r2SCAN+rVV10 predicts that the 180° domain wall on (100) in polar orthorhombic (Pca21) HfO₂ (tetragonal mode not reversed, polar layers shifted ½ cell, strain ⊥ P: 0% along a, -1.5% along b) (remark: not checked against measurements) has a calculated band gap Eg (of a single domain, on the supercell's k-mesh) of 4.99 eV, a calculated band gap Eg (with the walls, on the supercell's k-mesh) of 4.97 eV, a ΔEv (relative to single domain) of 0.03 eV and a conduction band minimum relative to that of a single domain of 0.00 eV.